Simulation summary

* GeSi2O6 in No. 21, +1.6% uniaxial strain along [100], other dimensions held: MACE-MPA-0 (machine-learned potential) E_strain 2.260 meV/atom, uniaxial stress (tension positive) 3.035 GPa
* GaNaK2P2 in No. 72, -3% uniaxial strain along [010]: PBE E_strain 2.489 meV/atom, uniaxial stress (tension positive) -0.984 GPa
* In4AsN3 in P-43m, +1.5% uniaxial strain along [001]: GFN1-xTB (tight binding) E_strain 0.653 meV/atom, uniaxial stress (tension positive) 0.738 GPa
* Sn2GeSi in Pmm2, -1% biaxial strain in the (001) plane: LDA E_strain 1.662 meV/atom, mean in-plane stress σ∥ (positive = tensile) -0.994 GPa
* TiSiC2 in P3m1, +1% biaxial strain in the (0001) plane: PET-OMat-S (machine-learned potential) E_strain 2.599 meV/atom, mean in-plane stress σ∥ (positive = tensile) 3.430 GPa
* AlInP2 in No. 160, +1% biaxial strain in the (0001) plane: PET-OMat-S (machine-learned potential) E_strain 2.203 meV/atom, mean in-plane stress σ∥ (positive = tensile) 1.462 GPa
* ZnCu in No. 166, +2.25% biaxial strain in the (0001) plane, other dimensions held: MACE-MPA-0 (machine-learned potential) E_strain 8.909 meV/atom, mean in-plane stress σ∥ (positive = tensile) 4.545 GPa
* Sn4PbS5 in No. 139, -1% uniaxial strain along [001]: MACE-MPA-0 (machine-learned potential) E_strain 0.889 meV/atom, uniaxial stress (tension positive) -1.128 GPa
* Fe2Co4InSi in R-3m, +2% biaxial strain in the (0001) plane: MACE-MPA-0 (machine-learned potential) E_strain 10.95 meV/atom, mean in-plane stress σ∥ (positive = tensile) 7.035 GPa
* ZnCdSSe in No. 25, +1% biaxial strain in the (010) plane: LDA E_strain 1.542 meV/atom, mean in-plane stress σ∥ (positive = tensile) 1.056 GPa
* Li2CaGeO4 in I-42m, -1% biaxial strain in the (001) plane: PW91 E_strain 0.948 meV/atom, mean in-plane stress σ∥ (positive = tensile) -1.309 GPa
* Pt2Co3Mn3 in No. 115, +0.5% uniaxial strain along [001]: PET-OMat-S (machine-learned potential) E_strain 0.175 meV/atom, uniaxial stress (tension positive) 0.906 GPa
* wurtzite GaAs in P63mc, +3% biaxial strain in the (0001) plane: PBE+D3(BJ) E_strain 19.24 meV/atom, mean in-plane stress σ∥ (positive = tensile) 4.165 GPa
* SnCdCu2O4 in No. 12, -1.5% biaxial strain in the (001) plane: MACE-MPA-0 (machine-learned potential) E_strain 4.152 meV/atom, mean in-plane stress σ∥ (positive = tensile) -3.013 GPa
* ZrNbN2 in P4/mmm, +1% uniaxial strain along [001]: PET-OMat-S (machine-learned potential) E_strain 1.746 meV/atom, uniaxial stress (tension positive) 4.651 GPa
* Co2Au2In3Al3 in Pm, +1.2% biaxial strain in the (001) plane: PBE E_strain 2.244 meV/atom, mean in-plane stress σ∥ (positive = tensile) 1.796 GPa
* GeSiO4 in No. 113, +1.5% uniaxial strain along [001]: rigid-ion Morse (force field) E_strain 2.626 meV/atom, uniaxial stress (tension positive) 6.275 GPa
* Cs4PF in Pmn21, +4.5% biaxial strain in the (001) plane, other dimensions held: MACE-MPA-0 (machine-learned potential) (remark: doubtful: it relaxed to a cell whose proportions differ from the given one's by over 8%) E_strain 17.65 meV/atom, mean in-plane stress σ∥ (positive = tensile) 1.081 GPa
* Nb2CaBaO6 in No. 123, -1.5% biaxial strain in the (110) plane: PET-OMat-S (machine-learned potential) E_strain 5.534 meV/atom, mean in-plane stress σ∥ (positive = tensile) -4.336 GPa
* Ba3Sn2TiO9 in P4/mmm, -1.6% biaxial strain in the (100) plane: PET-MAD-S 1.6+D3(BJ) (machine-learned potential) E_strain 7.769 meV/atom, mean in-plane stress σ∥ (positive = tensile) -5.948 GPa
* TaPb2FeO6 in No. 225, +1% biaxial strain in the (111) plane: PET-OMat-S (machine-learned potential) E_strain 1.490 meV/atom, mean in-plane stress σ∥ (positive = tensile) 1.291 GPa
* antifluorite lithium oxide, -0.8% biaxial strain in the (111) plane: MACE-MPA-0+D3(BJ) (machine-learned potential) E_strain 0.577 meV/atom, mean in-plane stress σ∥ (positive = tensile) -1.494 GPa
* EuCaMn4P4 in P2/m, +1.6% biaxial strain in the (001) plane, other dimensions held: MACE-MPA-0 (machine-learned potential) E_strain 4.450 meV/atom, mean in-plane stress σ∥ (positive = tensile) 2.478 GPa
* Ga2InB2P5 in No. 119, +1% biaxial strain in the (001) plane: PET-OMAD-S (machine-learned potential) E_strain 1.823 meV/atom, mean in-plane stress σ∥ (positive = tensile) 1.677 GPa
* cubic perovskite rubidium manganese fluoride in No. 221, +3% uniaxial strain along [110], other dimensions held: CHGNet 0.3.0 (machine-learned potential) E_strain 3.924 meV/atom, uniaxial stress (tension positive) 2.377 GPa
* SnGe2SiO8 in Immm, +3% uniaxial strain along [001]: SevenNet-0 (machine-learned potential) E_strain 8.418 meV/atom, uniaxial stress (tension positive) 8.587 GPa
* WC-type tungsten mononitride, +3% biaxial strain in the (0001) plane: PET-MAD-S 1.6 (machine-learned potential) E_strain 27.34 meV/atom, mean in-plane stress σ∥ (positive = tensile) 13.80 GPa
* calcium fluoride in No. 225, +2% biaxial strain in the (001) plane: WC E_strain 6.122 meV/atom, mean in-plane stress σ∥ (positive = tensile) 3.489 GPa
* Pd2Co5Ni in No. 156, +3% biaxial strain in the (0001) plane, other dimensions held: MACE-MPA-0 (machine-learned potential) E_strain 28.50 meV/atom, mean in-plane stress σ∥ (positive = tensile) 11.41 GPa
* copper diphosphide in No. 14, +0.75% shear strain between [010] and [001]: PBE E_strain 0.225 meV/atom, σ_shear 0.560 GPa
* copper indium diselenide in No. 156, +2% biaxial strain in the (0001) plane: vdW-DF-cx E_strain 6.403 meV/atom, mean in-plane stress σ∥ (positive = tensile) 2.011 GPa
* ScAlN2 in P-3m1, +5.4% shear strain between [1-100] and [0001]: MACE-MPA-0 (machine-learned potential) E_strain 12.95 meV/atom, σ_shear 7.702 GPa